First-principles data

harmonic transition-state theory on optB88-vdW//rev-vdW-DF2 run on surface reaction MoOCl3_ads → MoCl3_ads + O_ads on Mo(110) with 7.1 × 10¹⁴ cm⁻² of preadsorbed CH3, supercell area of 1.12 nm² (remark: the same calculation in rev-vdW-DF2 missed its lab check on clean surfaces' barriers; the saddle has no imaginary mode on a rigid slab; the layer rearranges into a higher form than its reference, and a lower one may exist; may be too fast, as any rise to the separated fragments isn't counted; further bonds break past the saddle) finished: log10 of the reactive uptake coefficient at 300 °C, excluding site blocking by the layer = 0.0
harmonic transition-state theory on RPBE//rev-vdW-DF2 run on reaction Rh(MeCp)(chd)* → Rh(chd)* + (MeCp)* on Rh(111) precovered with 10.2 H per nm², 1.57 nm² cell, chd: 1,3-cyclohexadiene (remark: the path may rise further; any barrier to entering the layer is left out; only an estimate, as no saddle converged; may be too fast, as any rise to the separated fragments isn't counted) finished: log10 of the reactive uptake coefficient at 300 °C, excluding site blocking by the layer = -18.6
harmonic transition-state theory on rev-vdW-DF2 run on surface reaction CH3CH2OH_ads → CH3CH2O_ads + H_ads on Ru(0001) with 9.8 × 10¹⁴ cm⁻² of preadsorbed CO, supercell area of 1.02 nm² (remark: this method missed its lab check on clean surfaces' barriers; the barrier may be too high, as the path starts above the reactants' lowest state; any barrier to entering the layer is left out) finished: log10 of the reactive uptake coefficient at 300 °C, excluding site blocking by the layer = -3.3
harmonic transition-state theory on rev-vdW-DF2 run on reaction Al(CH3CH(CH2)CH3)3* → Al(CH3CH(CH2)CH3)2* + CH3CH(CH2)CH3* on Al-terminated θ-CuAl2(001) precovered with 7.1 Cl per nm², supercell area of 1.83 nm² (remark: this method missed its lab check on clean surfaces' barriers; the surface itself rearranges; the layer rearranges into a higher form than its reference, and a lower one may exist; any barrier to entering the layer is left out; may be too fast, as any rise to the separated fragments isn't counted) finished: log10 of the reactive uptake coefficient at 300 °C, excluding site blocking by the layer = -7.7
harmonic transition-state theory on rev-vdW-DF2 run on reaction TiBr4* → TiBr3* + Br* on Al-terminated γ-TiAl(110) precovered with 8.8 CH3 per nm², supercell area of 1.37 nm² (remark: this method missed its lab check on clean surfaces' barriers; the surface itself rearranges; counts from the reactant's rearranged layer; the top may be too high, as its layer is in a higher form than the reactant's; the search may have missed a lower arrangement of the layer; may include a further rebuilding of the surface; the layer is metastable; only an estimate, as no saddle converged; may be too fast, as any rise to the separated fragments isn't counted) finished: log10 of the reactive uptake coefficient at 300 °C, excluding site blocking by the layer = -8.0
harmonic transition-state theory on RPBE//rev-vdW-DF2 run on the reaction Ir(acac)3* → Ir(CH3C(O)CC(CH3)O)(acac)2* + H* on Ir(211) precovered with 5.5 NH per nm², 1.82 nm² cell, acac: acetylacetonate (remark: the layer rearranges into a higher form than its reference, and a lower one may exist; the search may have missed a lower arrangement of the layer; any barrier to entering the layer is left out; may be too fast, as any rise to the separated fragments isn't counted) finished: log10 of the reactive uptake coefficient at 300 °C, excluding site blocking by the layer = -33.2
harmonic transition-state theory on rev-vdW-DF2 run on the reaction Nb(CH3)3Cl2* → Nb(CH3)3Cl* + Cl* on Si-terminated NbSi2(10-12) precovered with 7.8 Cl per nm², 1.53 nm² cell (remark: this method missed its lab check on clean surfaces' barriers; the layer has a lower arrangement that the search missed; the surface itself rearranges; the layer rearranges into a higher form than its reference, and a lower one may exist; may be too fast, as any rise to the separated fragments isn't counted) finished: log10 of the reactive uptake coefficient at 300 °C, excluding site blocking by the layer = -33.8
harmonic transition-state theory on optB88-vdW//rev-vdW-DF2 run on reaction Co(EtCp)2* → Co(EtCp)* + (EtCp)* on Si-terminated CoSi2(111) precovered with 8.1 H per nm², supercell area of 1.49 nm² (remark: the same calculation in rev-vdW-DF2 missed its lab check on clean surfaces' barriers; the layer has a lower arrangement that the search missed; any barrier to entering the layer is left out; the saddle is mainly another motion than the bond's breaking; may be too fast, as any rise to the separated fragments isn't counted) finished: log10 of the reactive uptake coefficient at 300 °C, excluding site blocking by the layer = -4.6